Simulation summary

Calculations on monoclinic SrBaSb₂O₆ (Cm) (constrained to the BaSrBi₂O₆ lattice) with r2SCAN yield an average nearest-neighbour interatomic distance of 2.179 Å and an average nearest-neighbor distance at the 6-coordinate Sb site of 2.197 Å. With mBEEF, we obtain for ilmenite LN (+2.25% uniaxial strain parallel to [1-100]) (remark: doubtful) a hole effective mass m_h* harmonically averaged over directions of 1.930 m0. Calculations on monoclinic Mo₃S₄Se₂ (Cm) (under biaxial strain of -1.5% in the (001) plane) with r2SCAN+rVV10 yield a computed bandgap energy of 1.00 eV. Calculations on hexagonal Pd₁₅Pt (P-6m2) with SevenNet-l3i5 (machine-learned potential) yield an E_f of 0.00 eV/atom.